Simulation summary

Formula; Symmetry; Case; Theory; Remark; Result
(101) surface of α-cristobalite SiO2 with a single-silanol density of 4.9 nm⁻²; -; "C atom (in C2H6Ga; bonded to 3 H and C) of the adsorbed product of the step O-GaEt2* → O-GaHEt* + CH2=CH2 (earlier: GaEt3 binds at O-H and loses Et as C2H6), coverage 0.61 per nm²"; HSE06 ΔSCF on r2SCAN+rVV10 geometries; "its lab check passed, but had no case like this; the product may have lower forms"; C 1s binding energy (referenced to the vacuum level of the adsorbate-free surface, calibrated to one measured line) 289.92 eV
aqueous reaction H2O + C6H16OSi4 (SMILES O[Si]12C[SiH]3C[SiH](C[SiH](C3)C1)C2) → C6H18O2Si4 (SMILES C[SiH]1C[SiH]2C[SiH](C1)C[Si](O)(O)C2); -; undissociated molecules at 1 mol/L in pure water, no explicit solvent; ωB97M-V/C-PCM//B3LYP-D4; checked against only a few measurements; ΔG of reaction (25 °C) -65.0 kJ mol⁻¹
amorphous Si3N4 slab terminated by NH2 (4.3 nm⁻²) and NH (4.3 nm⁻²); -; "C atom (in a molecule with no bond to the surface; bonded to 3 C and Ru; one of 2 alike) of intact adsorbed Ru(EtCp)2, coverage 0.86 per nm²"; HSE06 ΔSCF on r2SCAN+rVV10 geometries; "its lab check passed, but had no case like this; one small patch, and a learned potential made the glass; the surface is metastable, as it has a lower form"; C 1s binding energy (referenced to the vacuum level of the adsorbate-free surface, calibrated to one measured line) 289.09 eV
amorphous phase of In-Ga-Zn-O with 1:1:2 cation stoichiometry; -; "Zn atom (bonded to 4 O; 3.29 Å from the defect) at interstitial H (charge -1; as a hydroxyl; nearest metals Zn at 2.4 Å, Zn at 2.5 Å, Zn at 2.6 Å, Zn at 2.7 Å and In at 2.8 Å)"; r2SCAN meta-GGA; "such values missed their lab check; a learned potential made the glass; it may ionize in a larger cell; metals trap two of the electrons, and in HSE06 such forms are almost never as stable as charge +1"; "nuclear quadrupole coupling constant C_Q of ⁶⁷Zn -20.4 MHz; EFG asymmetry parameter η 0.61"
a 2-atom Ni cluster on TiN(111), with a full layer of F in the places of the next N; -; -; r2SCAN+rVV10; "an idealized termination; this method missed its lab check; reactions weren't searched for, so a lower one may exist"; ΔE (surface-bond-breaking vs lowest-energy intact configuration) -2.15 eV
the reaction Al(N(CH3)2)(Cp)* → Al(Cp)* + N(CH3)2* on Al-terminated D023-ZrAl3(110); -; -; r2SCAN+rVV10//rev-vdW-DF2; the same calculation in rev-vdW-DF2 missed its lab check; transition-state energy relative to the adsorbed reactant 0.82 eV
BAs; F-43m; yttrium on a boron site at a coherent twin boundary (CTB) on (111), a rotation twin, charge 0; r2SCAN (VASP); -; "Q_Bader(Y), site nearest the fault plane 1.6 e; minimum Y–As separation for the site nearest the fault plane 2.496 angstrom; off-site shift Δr(Y) at the site closest to the fault 1.09 angstrom; Bader charge of Y far from the fault 1.6 e; shortest Y–As bond length far from the fault 2.500 angstrom; Y off-site displacement (far from the fault plane) 1.02 angstrom"
InSb (F-43m) with Sn on 3.12% of the In sites (4.5×10²⁰ cm⁻³); -; periodic array of neutral dopants, at the undoped r2SCAN+rVV10 lattice, no spin-orbit coupling; LAK on r2SCAN geometries; the same calculation in HSE06 missed its lab check; calculated doping-induced band gap change between the host-like band edges -0.078 eV
solid In(iPr-guan)2Cl; -; molecular crystal, space group P21/c, 4 formula units per primitive cell, hypothetical packing copied from the Al analogue; rev-vdW-DF2; -; "average In-Cl bond distance 2.447 angstrom; average In-N bond distance 2.224 angstrom; shortest intermolecular chlorine–hydrogen contact distance 2.51 angstrom; shortest intermolecular H···H distance 2.17 angstrom; shortest intermolecular carbon–hydrogen contact distance 2.86 angstrom; shortest intermolecular indium–carbon contact distance 4.25 angstrom"
adsorbate-free W(110); -; "B atom (in BCl2; bonded to 2 Cl, and to 3 W of the surface) of the adsorbed product of the step BCl3 → BCl2* + Cl*, coverage 0.88 per nm²"; PBEsol ΔSCF on r2SCAN+rVV10 geometries; "not checked against measurements; the product may have lower forms"; EB(B 1s) + Φ(adsorbate-free surface) − EB(B 1s of B bonded to 3 Cl in gas-phase BCl3) -5.01 eV
the reaction N2* → 2 N* on Si-terminated NbSi2(10-12) precovered with 5.9 N per nm²; -; 1.53 nm² cell; harmonic transition-state theory on r2SCAN+rVV10//rev-vdW-DF2; "the same calculation in rev-vdW-DF2 missed its lab check on clean surfaces' barriers; the surface itself rearranges; the layer rearranges into a lower form than its reference; counts from the reactant's rearranged layer"; "log10 of the rate constant of the forward reaction in s⁻¹ at 200 °C 4.0; log10 of the rate constant of the forward reaction in s⁻¹ at 300 °C 5.6; log10 of the rate constant of the forward reaction in s⁻¹ at 400 °C 6.7; log10 of the backward rate constant in site⁻¹ s⁻¹ at 300 °C and unit coverages -4.7"
isolated Cr adatom on the bare AlN(10-10) surface; -; -; rev-vdW-DF2; "the same calculation in r2SCAN+rVV10 missed its lab check on barriers; assumes that the spin changes freely along the path"; "hopping barrier along the easiest diffusion direction 0.206 eV; Ea for hopping along the second-fastest diffusion direction 1.176 eV"
N2H4 on bare La2O3(0001) in its hexagonal polymorph; -; coverage 0.83 per nm², intact; r2SCAN+rVV10; -; "deformation energy of the substrate 0.04 eV; adsorbate preparation energy 0.01 eV; interaction energy between the deformed adsorbate and the deformed surface -0.91 eV; Ec^nl contribution to E_ads -0.17 eV; ΔZPE_ads 0.06 eV; ω_max of the adsorbate (harmonic) 3535 cm^-1"
uncovered (111) face of In2O3 in its bixbyite form; -; "surface In atom (bonded to 5 O, and to Br of the adsorbate; 0.9 Å below the adsorbate-free surface's top heavy atom; one of 2 alike) beside reacted HBr (split into Br (on In) and H (on O)), coverage 0.56 per nm²"; r2SCAN+rVV10; other products may be lower; "shortest In–O bond 2.13 angstrom; distance from In to its farthest bonded O neighbor 2.29 angstrom; surface–adsorbate In–Br bond length 2.81 angstrom"
reaction AlH3(N(CH3)3)* → AlH3* + N(CH3)3* on Al/Ir-terminated IrAl(110) precovered with 2.9 PF3 per nm²; -; 1.02 nm² cell; optB88-vdW//rev-vdW-DF2; "the same calculation in rev-vdW-DF2 missed its lab check on clean surfaces' barriers; a bond is so stretched that an adsorbate may be little more than its pieces; it may split as it lands; only an estimate, as no saddle converged"; transition-state energy relative to the adsorbed reactant 0.90 eV
orthorhombic Hf0.5Zr0.5O2 between TiN(111) electrodes with 5.6 more O per nm²; -; "Ti atom (bonded to 2 N at 2.07 Å, 3 O at 2.07 to 2.29 Å and 1 F at 2.22 Å; bonded to the added F; in the electrode's outer plane that the polarization points towards) at F on N's site (1.0 Å into the electrode from the electrode's outer plane that the polarization points towards) in a stack"; r2SCAN meta-GGA; "one small model of the interface; the oxide has a head-to-head domain wall"; ground-state Bader charge of Ti 1.63 e
non-crystalline In-Zn oxide of metal composition In:Zn = 1:5; -; O atom (bonded to 4 Zn at 1.84 to 2.21 Å), defect-free, quenched sample 6; r2SCAN with semicore states; "such values missed their lab check; a learned potential made the glass"; ¹⁷O C_Q 2.94 MHz
a single Au adatom on Ni(111) under 1.5% of biaxial tension; -; -; RPBE; not checked against measurements; hopping barrier along the easiest diffusion direction 0.084 eV
amorphous Si40O70 (SiOₓ, x = 1.75); -; one triplet O2 molecule; rev-vdW-DF2 on r2SCAN+rVV10 geometries; "not checked against measurements; the glass is a bond-switching model; the search can miss sites where the gas takes an electron or reacts"; "overall permeation barrier along the optimal minimum-energy path (MEP) through the glass, referenced to the isolated gas species (5-cell median) 0.83 eV; migration barrier from the lowest-energy site to the highest saddle point on the most favorable path through the glass, median across 5 simulation cells 1.12 eV"
HfZrO4; Pc; Al on Hf's site next to Ga on Hf's site, polar orthorhombic phase, Hf and Zr in alternate (001) planes, charge -1, spin 1/2, about C1 symmetry, nucleus: Ga with 4 O at 1.90 to 1.96 Å, part of the defect, 2.76 Å from the atom with the most spin; HSE06 hybrid DFT; this charge is never the stable one; "e²qQ/h for ⁶⁹Ga 23.8 MHz; EFG asymmetry parameter η 0.23; N↑ − N↓ in the atom's Voronoi cell -0.001 electrons; local s-channel spin population (PAW-sphere projection) -0.001 electrons; PAW-sphere p spin population of the atom -0.001 electrons"
grain boundary diffusion of Cu along the Σ3(111)[1-10] symmetric tilt boundary of fcc Rh; -; -; RPBE; the same calculation in r2SCAN missed its lab check; "substitutional Cu energy relative to the most stable Cu site there 0.00 eV; relative energy of the substitutional Cu–vacancy pair on Rh sites, referenced to the most stable Cu state there 1.51 eV"
MgO; Fm-3m; Au on Mg's site, charge +1, spin 1, about Oh symmetry, nucleus: Au with 6 O at 2.17 Å, part of the defect and with the most spin; r2SCAN on HSE06 geometries; -; N↑ − N↓ in the atom's Voronoi cell 0.889 electrons
non-crystalline MgAl2O4; -; one Kr atom, at one cell's lowest site, centred 2.31 Å from the nearest atom of the undisturbed glass, closest contact Kr to Mg 2.60 Å; rev-vdW-DF2 on r2SCAN+rVV10 geometries; "not checked against measurements; a learned potential made the glass; bonds of the glass change"; solution energy (relative to the free gas, negative if bound) 1.28 eV
isolated Co adatom on Co(0001) with in-surface Cr at a concentration of 1/4 ML; -; -; transition-state theory on RPBE; "not checked against measurements; a lower route may have been missed; the added element's arrangement is assumed"; "per-path rate constant for hopping in the lowest-barrier direction at 25 °C 3600 s⁻¹; per-path rate constant for hopping in the lowest-barrier direction at 100 °C 230000 s⁻¹; per-path rate constant for hopping in the lowest-barrier direction at 250 °C 2.6e+07 s⁻¹; per-path rate constant for hopping in the lowest-barrier direction at 400 °C 3.5e+08 s⁻¹"
vapor-phase ligand metathesis of B(CH2CH3)2(CH3) with Zn(C2H5)2 giving B(CH2CH3)3 and Zn(C2H5)(CH3); -; -; ωB97X-D3(BJ); -; "entropy change at 298 K and 1 bar from the separated reactants to the singlet activated complex of step 2 of 2 -211.9 J/(mol K); ΔZPVE (TS minus isolated reactants, singlet PES, step 2 of 2) 9.5 kJ mol⁻¹"
vapor-phase ligand metathesis of HfCl4 with In(CH3)3 giving Hf(CH3)Cl3 and In(CH3)2Cl; -; -; CCSD(T)//ωB97X-D3(BJ); not checked against measurements; reaction enthalpy ΔHr (298 K) 26.1 kJ mol⁻¹
a shorted capacitor of polar (Pca21) Hf0.5Zr0.5O2 (001) between Mo(110) electrodes; -; 8 cation planes thick, ordered alloy, bcc Mo strained to fit the film, abrupt single-domain model, polarization counted from cubic fluorite, with Ta in place of all the outermost cations and 1/2 O added for each outermost cation at its top interface, polarized toward the top interface; LDA on r2SCAN+rVV10 geometries; the same calculation in HSE06 missed its lab check; n-type SBH (polarization into the interface) 1.11 eV
an N vacancy with added F near the interface of Al2O3 on Al0.25Ga0.75N(0001); -; 1.5 Å into the Al0.25Ga0.75N from interface 1, the Ga face, (0001), of Al0.25Ga0.75N against Al2O3; HSE06 hybrid DFT; one site in one model; "net spin magnetic moment in charge state +1 1 μB; F–Al bond length, the shortest bond of the F atom, in charge state +1 1.858 angstrom; IAO atomic charge of F for the defect in charge state +1 -0.45 e; largest Hirshfeld-projected spin on any one atom, an Ga atom, charge state +1 0.40 μB"
Si2H6* → SiH3SiH2* + H* on F-precovered, Si-terminated tetragonal MoSi2(112) (16.9 F/nm²); -; 1.24 nm² cell; harmonic transition-state theory on r2SCAN+rVV10//rev-vdW-DF2; "the same calculation in rev-vdW-DF2 missed its lab check on clean surfaces' barriers; the surface itself rearranges; the layer has a lower arrangement that the search missed; the layer rearranges into a higher form than its reference, and a lower one may exist; may include a further rebuilding of the surface"; "log10 of the rate constant of the forward reaction in s⁻¹ at 200 °C -0.3; log10 of the rate constant of the forward reaction in s⁻¹ at 300 °C 1.8; log10 of the rate constant of the forward reaction in s⁻¹ at 400 °C 3.2"
the gas-phase dissociative ionization e⁻ + ZrCl3(hmds) → ZrCl3⁺ + hmds + 2 e⁻; -; hmds: bis(trimethylsilyl)amido; B2GP-PLYP-D3(BJ)//ωB97X-D3(BJ); not checked against measurements; 0 K thermochemical threshold energy 12.76 eV
α-Al2O3; R-3c; C on O's site next to Mg on Al's site, charge 0, spin 1/2, about C1 symmetry, nucleus: Al with 6 O at 1.83 to 1.98 Å, 2.88 Å from the atom with the most spin; HSE06 hybrid DFT; -; "N↑ − N↓ in the atom's Voronoi cell 0.006 electrons; local s-channel spin population (PAW-sphere projection) 0.002 electrons; PAW-sphere p spin population of the atom 0.003 electrons; Nd↑ − Nd↓ in the atom's PAW sphere 0.001 electrons"
wurtzite GaN; -; N_i-In_Ga complex, net spin 2 μB at charge +1 and 1 μB at charge 0, in a metastable form at charge 0; DD-r2SCAN; the pair isn't bound at some charges; "transition level ε(0/1+) measured from the VBM 2.29 eV; donor ionization energy (0/1+) 1.40 eV"